Computed values

## In5AlP2As4 [P4mm], uniaxial strain ∥ [110]: -2%
GGA-PBEsol results
density of states within about 0.4 eV of the Fermi level: 0.445 states/eV per atom
energy relative to the unstrained cell: 3.874 meV/atom
uniaxial stress, positive in tension: -3.090 GPa